DFT results

Q: What does revPBE+D3(BJ) give for Ga3InN4 [Cm] (remark: doubtful: it includes the strain energy of another functional's geometry)?
A: The enthalpy of formation is -0.36 eV atom⁻¹.

Task: estimate the DFT-PBEsol result for YGaN2 [#115] (cell parameters taken from InGaN2).
Answer: minimum optical phonon frequency ω_min at the Γ point (imaginary modes negative) 154.3 1/cm, orientationally averaged electronic relative permittivity ε_r,∞ 7.079 and long-wavelength refractive index n_∞ averaged over polarisation directions 2.661

Task: estimate the DFT-PBE result for WRuIr2O8 [#65] (+0.5% isotropic strain within the (010) plane).
Answer: a-axis length 6.536 Å, b lattice parameter 6.625 Å, cell parameter along the c axis 6.219 Å, mass density 9.833 g cm⁻³, ⟨d_NN⟩ 1.970 Å and distance from iridium to the closest atom in its first coordination shell 2.015 Å

Task: estimate the PBE+D3(BJ) result for HfAsI [#156] (+2% (0001) biaxial strain, out-of-plane dimension fixed).
Answer: static dielectric constant ε_0 19.7